First-principles data

Calculations on Ir(acac)3* ⟶ Ir(CH3C(O)CC(CH3)O)(acac)2* + H* over Ir(211) at a precoverage of 5.5 NH nm⁻² (1.82 nm² cell, acac: acetylacetonate) with r2SCAN+rVV10//rev-vdW-DF2 (remark: the same calculation in rev-vdW-DF2 missed its lab check on clean surfaces' barriers; the layer rearranges into a higher form than its reference, and a lower one may exist; the search may have missed a lower arrangement of the layer) yield a forward activation barrier from the adsorbed reactant of 0.92 eV and a ΔETS relative to the clean surface (gas-phase reference for both) of 2.44 eV. Calculations on an In atom (with a share of the trapped electrons; neighbours O at 2.12, 2.22, 2.30 and 2.40 Å; nearest metal Ga at 2.75 Å; 1.8 Å from the defect) at an O vacancy (charge 0; the missing O was bonded to 1 In, 1 Ga and 1 Zn; nearest metals In at 1.8 Å, Ga at 2.0 Å, Zn at 2.2 Å, In at 3.3 Å and In at 3.5 Å) in In-Ga-Zn oxide (amorphous, 2:3:1 metal atomic ratio) with HSE06 on r2SCAN geometries (remark: such values missed their lab check, which had only other elements; a learned potential made the glass; includes a lasting rearrangement of the glass) yield a ¹¹⁵In NQCC (C_Q) of -365 MHz and an EFG asymmetry parameter η of 0.34. Calculations on interstitial Fe in β-Si3N4 (most stable geometry for each charge state) with hybrid DFT (HSE06) (remark: the supercell may bias an open shell's anisotropy; not checked against measurements) yield a lowest principal elastic dipole moment at charge 0 (positive sign: defect expands the lattice) of -0.3 eV, a P2 (q = 0), elastic dipole tensor eigenvalue with P1 ≤ P2 ≤ P3 (positive for expansion) of -0.3 eV and a largest eigenvalue of the defect force-dipole tensor at charge 0 (positive when the defect expands the lattice) of 7.5 eV. Calculations on a H substitutional on Se in ordered GeSe0.75S0.25 in P-1, No. 2 (alloy with ordered site occupancy, 2i crystallographic site with 3 adjacent germanium atoms, 2.57 Å away on average) with DD-RSH-CAM yield a minimum H–Ge interatomic distance in charge state +1 of 1.80 Å, a H off-site displacement, q = +1 of 0.97 Å, a minimum H–Ge interatomic distance in charge state -1 of 1.61 Å and a H off-site displacement, q = -1 of 1.37 Å. With ωB97M-V//ωB97X-D3(BJ), we obtain for Sn(CH3)4 + CH3 → Sn(CH2)(CH3)3 + CH4 (abstraction, gas phase) (remark: this method missed its lab check on activation energies) a Δ‡H at 298 K (doublet PES, referenced to separated reactants) of 53.9 kJ mol⁻¹. Calculations on the reaction Si2H6* → 2 SiH3* on Rh(211) precovered with 1.7 hfac per nm² (1.78 nm² cell, hfac: hexafluoroacetylacetonate) with r2SCAN+rVV10//rev-vdW-DF2 (remark: the same calculation in rev-vdW-DF2 missed its lab check on clean surfaces' barriers; the layer has a lower arrangement that the search missed; the layer rearranges into a higher form than its reference, and a lower one may exist; the search may have missed a lower arrangement of the layer; the path may rise further; only an estimate, as no saddle converged; the slab's lower magnetic state isn't used) yield an apparent activation energy relative to the gas-phase reactant of -0.30 eV. With DFT (r2SCAN), we obtain for interstitial Mn in organosilicate glass (SiCOH) with a CH3/Si ratio of 2/3 (total cell charge 0, mean over cells of the lowest-energy site) (remark: this method missed its lab check; the glass is a bond-switching model) a separation of the manganese atom from its closest neighbor of 1.69 Å. Calculations on interstitial N in bixbyite In2O3 in Ia-3 (charge +3, no free-carrier scattering) with PBEsol (partly with r2SCAN force constants) + T-matrix and Boltzmann transport (remark: the same calculation in r2SCAN missed its lab check on dopants that give free carriers; the defect's scattering is probably a little low; rough, as an atom is too loosely held to be harmonic) yield a lattice contribution to the thermal conductivity at 300 K with 1 × 10¹⁷ defects per cm³ of 12.8 W/(m K), a 300 K lattice thermal conductivity at a defect density of 1E18 cm-3 of 12.7 W/(m K), a κL at 300 K with 1 × 10¹⁹ defects/cm³ of 12.0 W/(m K) and a lattice thermal conductivity at 300 K for a defect concentration of 1 × 10²⁰ cm⁻³ of 8.89 W/(m K). Calculations on the etch step (*Br)(*Sb)GaBr2 → the surface without it + GaBr3(g) (GaBr3 leaving; once the site has reacted with 3 Br2) on bare GaSb(110) (1.58 nm² cell) with rev-vdW-DF2//r2SCAN+rVV10 (remark: not checked against measurements) yield a reaction energy to the separated products, at the best site found of 0.87 eV. With PBE0-D3(BJ)//ωB97X-D3(BJ), we obtain for the gas-phase dissociative electron attachment e⁻ + CoCp(CO)(OH2) → CoCp(OH2)⁻ (rearranged) + CO (remark: not checked against measurements; a ground state's spin is unsure) a thermochemical threshold at 0 K of 0.29 eV. With r2SCAN ΔSCF, we obtain for a complex of interstitial H and a Mg substitutional on Ga in GaP (charge 0, atom: Mg with 1 H at 1.94 Å and 3 P at 2.39 to 2.42 Å, part of the defect) (remark: such values missed their lab check, which had only other elements; one k-point can split like atoms by about 0.3 eV; the frozen core may make Mg's shifts 10 to 20% too large) a Mg 2p XPS chemical shift vs. Mg on the Ga site (q = -1) of 0.97 eV, an initial-state Mg 2p binding-energy shift with respect to the Mg_Ga defect with charge -1 of 0.93 eV and a final-state screening term in ΔEB(Mg 2p) relative to Mg_Ga(q = -1) of 0.04 eV. Calculations on Y on Zr's site next to interstitial H in HfZrO4 in Pc (an ordered alloy, in its lowest form at each charge) with hybrid DFT (HSE06) (remark: not checked against measurements) yield a min eig(Pij), elastic dipole tensor, q = -2, EF − E_VBM = 0 (positive for expansion) of 4.2 eV, a middle principal elastic dipole moment at charge -2, Fermi level at VBM (sign convention: positive expands the crystal) of 11.3 eV and a largest principal elastic dipole component, q = -2, Fermi level referenced to and set at the VBM (positive sign for lattice dilation) of 22.2 eV. With RPBE//rev-vdW-DF2, we obtain for CH2OH adsorbed on Ru(0001) precovered with 5.9 CO per nm² (1.02 nm² cell) (remark: the same calculation in rev-vdW-DF2 missed its lab check on clean surfaces) an energy of formation from CH4(g), H2O(g) and H2(g) of 1.89 eV and a change in adsorption energy relative to the clean surface (positive = weaker binding) of 0.19 eV. Calculations on the reaction Al(CH3CH(CH2)CH3)2Cl* → Al(CH3CH(CH2)CH3)Cl* + CH3CH(CH2)CH3* on Al-terminated NiAl(100) with rev-vdW-DF2 (remark: this method missed its lab check) yield a forward activation barrier from the adsorbed reactant of 0.36 eV and an apparent activation energy relative to the gas-phase reactant of -1.90 eV. With DD-r2SCAN, we obtain for Os on Ge's site in rutile GeO2 in P42/mnm (in its lowest form at each charge) (remark: not checked against measurements) a min eig(Pij), elastic dipole tensor, q = +2, EF − E_VBM = 0 (positive for expansion) of 5.8 eV, a middle principal elastic dipole moment at charge +2, Fermi level at VBM (sign convention: positive expands the crystal) of 6.8 eV and a largest principal elastic dipole component, q = +2, Fermi level referenced to and set at the VBM (positive sign for lattice dilation) of 17.1 eV. Calculations on a surface Ta atom (bonded to H and 10 Ta, and to C and Ga of the adsorbate; 0.1 Å above the adsorbate-free surface's top heavy atom) beside reacted GaEt3 (split into C2H5Ga (on Ta), C2H5 (on Ta), C2H4 (on Ta) and H (on Ta)) on bare Ta(110) surface (surface coverage 0.81 nm⁻²) with PBEsol ΔSCF on r2SCAN+rVV10 geometries (remark: its lab check passed, but had no case like this; other products may be lower) yield a Ta 4f7/2 core-level binding energy (CLBE, Fermi-level reference, aligned to one measured peak) of 22.06 eV and a XPS chemical shift of Ta 4f7/2 from the substrate component of 0.49 eV. Calculations on randomly placed Ta atoms on Ti sites in TiSi2 in Fddd (11.9 per 100 lattice sites, or 36% of the Ti sites, atoms at rest, averaged over directions) with LDA + Kubo-Greenwood on PBEsol geometries (remark: the extrapolation to zero broadening is over 20% unsure) yield a ρ0 of 13.6 micro-ohm cm and a residual electrical resistivity normalized by defect concentration of 1.1 μΩ cm per % of sites. With DFT (r2SCAN), we obtain for an In atom (bonded to 5 O; 3.70 Å from the defect) at an O vacancy (charge +2; the missing O was bonded to 3 In and 1 Zn; nearest metals In at 2.3 Å, In at 2.3 Å, In at 2.6 Å, Zn at 2.7 Å and In at 3.3 Å) in amorphous In-Zn oxide (In:Zn = 2:1) (remark: not checked against measurements; a learned potential made the glass; includes a lasting rearrangement of the glass; without the cell's charged background, about 0.2 eV higher per unit of positive charge; with the core hole its sign may differ) an initial-state chemical shift of the In 1s binding energy from its mean in the defect-free film of -0.12 eV and an initial-state ΔBE(In 1s) vs. the same atom without the defect of 0.03 eV. With RPBE, we obtain for NbN in Fm-3m, No. 225 (stretched along [111] with all other stress components relaxed to a constant 4 GPa hydrostatic pressure, stress and strain in excess of their hydrostatic values) (remark: in r2SCAN the structure is unstable, or nearly so, even before it's strained) a σ_true at 1% tensile strain of 1.78 GPa, a σ_true at 2.5% tensile strain of 4.65 GPa, a σ_true at 5% tensile strain of 9.86 GPa, a σ_true at 7.5% tensile strain of 14.3 GPa, a σ_true at 10% tensile strain of 17.8 GPa and a σ_true at 12.5% tensile strain of 19.9 GPa. Calculations on Re on Al's site in alpha-Al2O3 in R-3c (charge -1, spin 1/2, about C1 symmetry, nucleus: Al with 6 O at 1.81 to 1.99 Å, 3.51 Å from the atom with the most spin) with PBEsol on HSE06 geometries yield a ²⁷Al CQ of -3.94 MHz and a Voronoi spin population of the atom of 0.002 electrons. Calculations on an N atom (in C7H11HfN; bonded to 2 C and Hf; accepting an H bond from O) of the adsorbed product of the step O-H* + O-Hf(C5H5)(NMe2)2* → (O)2Hf(C5H5)(NMe2)* + HNMe2 (earlier: HfCp(NMe2)3 binds at O-H and loses NMe2 as HNMe2) on amorphous SiO2 surface at a coverage of 4.1 OH per nm² (surface coverage 0.69 nm⁻²) with PBEsol ΔSCF on r2SCAN+rVV10 geometries (remark: not checked against measurements; one small patch, and a learned potential made the glass; the surface is metastable, as it has a lower form; the product may have lower forms) yield a N 1s core-level shift (CLS) vs. N bonded to 2 C and Hf in gas-phase CpHf(NMe2)3, averaged over 3 such atoms of 0.96 eV. Calculations on atomic Cl adsorbed on Al-terminated θ-CuAl2(001) precovered with 6.2 C2H5 per nm² (in-plane cell area 1.46 nm²) with optB88-vdW//rev-vdW-DF2 (remark: the same calculation in rev-vdW-DF2 missed its lab check on clean surfaces; the surface itself rearranges; the layer has a lower arrangement that the search missed) yield an adsorption energy ΔE_ads (exothermic negative) of -3.36 eV and a change in adsorption energy relative to the clean surface (positive = weaker binding) of 0.57 eV. With harmonic transition-state theory on optB88-vdW//rev-vdW-DF2, we obtain for Si2H6(ad) → SiH3SiH2(ad) + H(ad) on RuSi(110) (CsCl prototype, Ru/Si-terminated) with PF3 precoverage 3.1 nm⁻² (in-plane cell area 0.97 nm²) (remark: the same calculation in rev-vdW-DF2 missed its lab check on clean surfaces' barriers; an adsorbate has partly split) a log10 kb (s⁻¹ per site, unit coverages) at 300 °C of 4.5. Calculations on interstitial H near the interface of pseudomorphic Si on Si0.75Ge0.25(001) (d = 4.1 Å from interface 1 into Si0.75Ge0.25, q = +1: 2 Si neighbours, q = -1: 1 Si neighbours) with TASK (remark: one site in one model; the same calculation in HSE06 missed its lab check) yield a U_eff (q = 0) of -0.29 eV.